First-principles data

1. HfO2(-111) (monoclinic, fluorinated, F coverage 18.3 nm⁻²), surface Hf atom (bonded to 3 O and 3 F, and to Cl of the adsorbate; 2.1 Å below the adsorbate-free surface's top heavy atom) beside intact adsorbed TiCl4, areal coverage of 0.76 per square nanometer: r²SCAN ΔSCF on r²SCAN+rVV10 geometries (remark: its lab check passed, but had no case like this; the surface is metastable, as it has a lower form; partly dissociated, with a bond stretched by over 18%; its calibration, in a metal, may not carry over; a bond of the surface opens; less sure for a transition metal in a compound) core-level Hf 4f7/2 binding energy (from the vacuum level of the adsorbate-free surface, calibrated to one measured line) 24.59 eV